DFT results

a 4-layer stack of BN in Ab Bc Ca Bc stacking (sites lettered from the bottom, anions in capitals) was studied in HSE06 on r²SCAN+rVV10 geometries (remark: not checked against measurements), where its valence band maximum relative to the vacuum above (at K) equals -6.507 eV, its share of the valence band maximum on layer 1 from the bottom equals 100 %, its share of the valence band maximum on layer 2 from the bottom equals 0.00 %, its share of the valence band maximum on layer 3 from the bottom equals 0.00 %, its share of the valence band maximum on layer 4 from the bottom equals 0.00 % and its conduction band minimum relative to the vacuum above (at M) equals -0.976 eV.
Within rev-vdW-DF2 with spin-orbit coupling, a 5-layer stack of WSe2 in AbA BaB CbC BcB CbC stacking (sites lettered from the bottom, anions in capitals) (remark: not checked against measurements) is found to have a valence band maximum relative to the vacuum above (at Γ) of -5.014 eV, a share of the valence band maximum on layer 1 from the bottom of 11 %, a share of the valence band maximum on layer 2 from the bottom of 40 %, a share of the valence band maximum on layer 3 from the bottom of 33 %, a share of the valence band maximum on layer 4 from the bottom of 14 % and a share of the valence band maximum on layer 5 from the bottom of 2 %.
Within HSE06 on r²SCAN+rVV10 geometries, the GaSe(1L)/Ga₂Se₃(1L) stack (polar Ga₂Se₃, α-In₂Se₃ prototype) (1×1 on 1×1 cells, the polar layer strained to fit, the polar layer's dipole away from GaSe, which lies on its sixfold side) (remark: not checked against measurements) is found to have a valence band maximum relative to the vacuum above (at 0.21 of the way from Γ to K) of -6.194 eV, a share of the valence band maximum on layer 1 from the bottom of 14 %, a share of the valence band maximum on layer 2 from the bottom of 86 %, a conduction band minimum relative to the vacuum above (at M) of -4.637 eV, a share of the conduction band minimum on layer 1 from the bottom of 98 % and a share of the conduction band minimum on layer 2 from the bottom of 2 %.
an α-In₂Se₃/α-In₂Se₃ bilayer (top layer fourfold side up, bottom layer fourfold side down, stacking AbBcA BaCcB) (at +1% biaxial strain, sites lettered from the bottom, anions in capitals) was studied in rev-vdW-DF2 with spin-orbit coupling (remark: not checked against measurements), where its valence band maximum relative to the vacuum above (at 0.42 of the way from Γ to K) equals -5.212 eV, its share of the valence band maximum on layer 1 from the bottom equals 51 %, its share of the valence band maximum on layer 2 from the bottom equals 49 %, its conduction band minimum relative to the vacuum above (at Γ) equals -4.845 eV, its share of the conduction band minimum on layer 1 from the bottom equals 49 % and its share of the conduction band minimum on layer 2 from the bottom equals 51 %.
a 3-layer stack of GaSe in AbbA BccB CbbC stacking (sites lettered from the bottom, anions in capitals) was studied in rev-vdW-DF2 with spin-orbit coupling (remark: not checked against measurements), where its valence band maximum relative to the vacuum above (at 0.11 of the way from Γ to K) equals -5.505 eV, its share of the valence band maximum on layer 1 from the bottom equals 26 %, its share of the valence band maximum on layer 2 from the bottom equals 48 %, its share of the valence band maximum on layer 3 from the bottom equals 26 %, its conduction band minimum relative to the vacuum above (at Γ) equals -4.368 eV and its share of the conduction band minimum on layer 1 from the bottom equals 32 %.
a bilayer of GaSe-type In2SSe (Se-In-In-S from the bottom) on InSe in AbbA BaaB stacking (sites lettered from the bottom, anions in capitals, strained to a common lattice) was studied in r²SCAN+rVV10 (remark: not checked against measurements), where its valence band maximum relative to the vacuum above (at 0.19 of the way from Γ to K) equals -6.195 eV, its share of the valence band maximum on layer 1 from the bottom equals 49 %, its share of the valence band maximum on layer 2 from the bottom equals 51 %, its conduction band minimum relative to the vacuum above (at Γ) equals -4.604 eV, its share of the conduction band minimum on layer 1 from the bottom equals 34 % and its share of the conduction band minimum on layer 2 from the bottom equals 66 %.
a stack of MoSe2, MoSe2 and WSe2 (bottom to top) in AbA BcB CaC stacking (sites lettered from the bottom, anions in capitals, strained to a common lattice) was studied in LDA (remark: not checked against measurements), where its valence band maximum relative to the vacuum above equals -5.224 eV and its conduction band minimum relative to the vacuum above equals -4.283 eV.
antiparallel bilayer PtSe₂ with AbC AcB stacking (at +4% biaxial strain, sites lettered from the bottom, anions in capitals) was studied in r²SCAN+rVV10 (remark: not checked against measurements), where its valence band maximum relative to the vacuum above (at 0.21 of the way from Γ to K) equals -5.348 eV, its share of the valence band maximum on layer 1 from the bottom equals 52 %, its share of the valence band maximum on layer 2 from the bottom equals 48 %, its conduction band minimum relative to the vacuum above (at 0.50 of the way from Γ to M) equals -4.755 eV, its share of the conduction band minimum on layer 1 from the bottom equals 46 % and its share of the conduction band minimum on layer 2 from the bottom equals 54 %.
a 4-layer stack of H-MoTe2 in AbA BaB AcA CaC stacking (sites lettered from the bottom, anions in capitals) was studied in rev-vdW-DF2 (remark: not checked against measurements), where its valence band maximum relative to the vacuum above equals -5.010 eV and its conduction band minimum relative to the vacuum above equals -4.204 eV.
Within r²SCAN+rVV10, a bilayer of α-In2Se3-type In2S3 (fourfold side down) on α-In2Se3-type In2S3 (fourfold side up) in AcBbA CbBaC stacking (sites lettered from the bottom, anions in capitals) (remark: not checked against measurements; a layer's own planes slip at some shifts, so it may keep its form only by symmetry) is found to have a valence band maximum relative to the vacuum above (at 0.25 of the way from Γ to M) of -7.408 eV, a share of the valence band maximum on layer 1 from the bottom of 50 %, a share of the valence band maximum on layer 2 from the bottom of 50 %, a conduction band minimum relative to the vacuum above (at Γ) of -6.032 eV, a share of the conduction band minimum on layer 1 from the bottom of 50 % and a share of the conduction band minimum on layer 2 from the bottom of 50 %.
Within r²SCAN+rVV10, 5-ML MoS₂ with AbA/CaC/AcA/CbC/BcB interlayer registry (sites lettered from the bottom, anions in capitals) (remark: not checked against measurements) is found to have a valence band maximum relative to the vacuum above (at Γ) of -5.557 eV, a share of the valence band maximum on layer 1 from the bottom of 4 %, a share of the valence band maximum on layer 2 from the bottom of 18 %, a share of the valence band maximum on layer 3 from the bottom of 34 %, a share of the valence band maximum on layer 4 from the bottom of 35 % and a share of the valence band maximum on layer 5 from the bottom of 9 %.
Within PBEsol with spin-orbit coupling, a single layer of SnS-type GeSe (at +4% biaxial strain, relaxed from a polar start) (remark: not checked against measurements) is found to have a valence band maximum relative to the vacuum above (at 0.74 of the way from Γ to X) of -4.906 eV and a conduction band minimum relative to the vacuum above (at 0.79 of the way from Γ to X) of -3.715 eV.
HfSe₂ on ZrSe₂ (antiparallel heterobilayer, AbC BaC stacking) (sites lettered from the bottom, anions in capitals, strained to a common lattice) was studied in rev-vdW-DF2 with spin-orbit coupling (remark: not checked against measurements; rough, as the gap is nearly or fully closed), where its valence band maximum relative to the vacuum above (at Γ) equals -5.511 eV, its share of the valence band maximum on layer 1 from the bottom equals 22 %, its share of the valence band maximum on layer 2 from the bottom equals 78 %, its conduction band minimum relative to the vacuum above (at M) equals -5.403 eV, its share of the conduction band minimum on layer 1 from the bottom equals 98 % and its share of the conduction band minimum on layer 2 from the bottom equals 2 %.
Within optB86b-vdW, ML GaS atop polar ML α-In₂Se₃ (2×2 on √3×√3 cells, rotated by 30°, the polar layer strained to fit, the polar layer's dipole away from GaS, which lies on its sixfold side) (remark: not checked against measurements) is found to have a valence band maximum relative to the vacuum above of -6.245 eV and a conduction band minimum relative to the vacuum above of -5.664 eV.
Within rev-vdW-DF2 with spin-orbit coupling, a parallel bilayer of WSi2N4 in AbBcBbA BcCaCcB stacking (sites lettered from the bottom, anions in capitals) (remark: not checked against measurements) is found to have a valence band maximum relative to the vacuum above (at Γ) of -5.222 eV, a share of the valence band maximum on layer 1 from the bottom of 92 %, a share of the valence band maximum on layer 2 from the bottom of 8 %, a conduction band minimum relative to the vacuum above (at K) of -3.319 eV, a share of the conduction band minimum on layer 1 from the bottom of 0.00 % and a share of the conduction band minimum on layer 2 from the bottom of 100 %.
PtSe₂ on HfSe₂ (antiparallel heterobilayer, AbC AcB stacking) (sites lettered from the bottom, anions in capitals, strained to a common lattice) was studied in rev-vdW-DF2 with spin-orbit coupling (remark: not checked against measurements), where its valence band maximum relative to the vacuum above (at Γ) equals -5.486 eV, its share of the valence band maximum on layer 1 from the bottom equals 93 %, its share of the valence band maximum on layer 2 from the bottom equals 7 %, its conduction band minimum relative to the vacuum above (at M) equals -5.226 eV, its share of the conduction band minimum on layer 1 from the bottom equals 99 % and its share of the conduction band minimum on layer 2 from the bottom equals 1 %.
a parallel bilayer of PtS2 on H-MoTe2 in AbA CaB stacking (sites lettered from the bottom, anions in capitals, strained to a common lattice) was studied in LDA (remark: not checked against measurements), where its valence band maximum relative to the vacuum above equals -5.425 eV and its conduction band minimum relative to the vacuum above equals -4.807 eV.
a bilayer of α-In2Se3-type Ga2S3 (fourfold side down) on α-In2Se3-type Ga2S3 (fourfold side up) in AcBbA BaAcB stacking (sites lettered from the bottom, anions in capitals) was studied in r²SCAN+rVV10 (remark: not checked against measurements), where its valence band maximum relative to the vacuum above (at 0.31 of the way from Γ to M) equals -7.159 eV, its share of the valence band maximum on layer 1 from the bottom equals 50 %, its share of the valence band maximum on layer 2 from the bottom equals 50 %, its conduction band minimum relative to the vacuum above (at 0.92 of the way from Γ to M) equals -5.075 eV, its share of the conduction band minimum on layer 1 from the bottom equals 50 % and its share of the conduction band minimum on layer 2 from the bottom equals 50 %.
a 4-layer stack of InSe in AbbA CaaC BccB CbbC stacking (sites lettered from the bottom, anions in capitals) was studied in r²SCAN+rVV10 (remark: not checked against measurements), where its valence band maximum relative to the vacuum above (at 0.11 of the way from Γ to K) equals -5.724 eV, its share of the valence band maximum on layer 1 from the bottom equals 16 %, its share of the valence band maximum on layer 2 from the bottom equals 36 %, its share of the valence band maximum on layer 3 from the bottom equals 35 %, its share of the valence band maximum on layer 4 from the bottom equals 14 % and its conduction band minimum relative to the vacuum above (at Γ) equals -4.545 eV.
Within optB86b-vdW, 4-layer MoSe₂ with AbA BcB CbC BcB stacking (sites lettered from the bottom, anions in capitals) (remark: not checked against measurements) is found to have a valence band maximum relative to the vacuum above of -5.217 eV and a conduction band minimum relative to the vacuum above of -4.258 eV.
antiparallel bilayer SnS₂ with AbC AcB stacking (under a vertical pressure of 4 GPa, sites lettered from the bottom, anions in capitals) was studied in r²SCAN+rVV10 (remark: not checked against measurements), where its valence band maximum relative to the vacuum above (at 0.41 of the way from Γ to K) equals -6.908 eV, its share of the valence band maximum on layer 1 from the bottom equals 50 %, its share of the valence band maximum on layer 2 from the bottom equals 50 %, its conduction band minimum relative to the vacuum above (at M) equals -5.222 eV, its share of the conduction band minimum on layer 1 from the bottom equals 29 % and its share of the conduction band minimum on layer 2 from the bottom equals 71 %.
HfS₂ on ZrS₂ (antiparallel heterobilayer, AbC BaC stacking) (sites lettered from the bottom, anions in capitals, strained to a common lattice) was studied in optB86b-vdW (remark: not checked against measurements), where its valence band maximum relative to the vacuum above equals -6.504 eV and its conduction band minimum relative to the vacuum above equals -5.511 eV.
Within optB86b-vdW, a parallel bilayer of Bi2Se3 on InSe in AbbA CaBcA stacking (sites lettered from the bottom, anions in capitals, strained to a common lattice) (remark: not checked against measurements) is found to have a valence band maximum relative to the vacuum above of -5.731 eV and a conduction band minimum relative to the vacuum above of -5.020 eV.
Within rev-vdW-DF2, a 5-layer stack of WS2 in AbA BaB AcA CbC BcB stacking (sites lettered from the bottom, anions in capitals) (remark: not checked against measurements) is found to have a valence band maximum relative to the vacuum above of -5.407 eV and a conduction band minimum relative to the vacuum above of -4.368 eV.